Within r2SCAN+rVV10, the SrTiO₃(110) (Pm-3m)/BeS(110) (F-43m) interface is found to have a separation work of 1.31 J/m^2, a minimum distance across the interface d_min of 1.56 Å and an interface dipole of -1.82 eV.

Within r2SCAN+rVV10, the YSi₂(10-11) (P6/mmm)/CaMg₂As₂(0001) (P-3m1) interface, coincidence cell 2 (remark: this method failed a lab check: work of separation) is found to have a separation work of 0.873 J/m^2.